Calculated properties

At the r2SCAN level, the N-vacancy pair (N_O–V_O) in monoclinic ZrO₂ in No. 14 (net charge +1, at one O lattice position having 3 Zr atoms 2.05 to 2.16 Å away and another having 4 Zr atoms 2.15 to 2.27 Å away) shows a Bader charge of Zr (one atom 5.1 Å from the defect's centre) of 2.67 e and a Bader charge of O (one atom 5.2 Å from the defect's centre) of -1.35 e.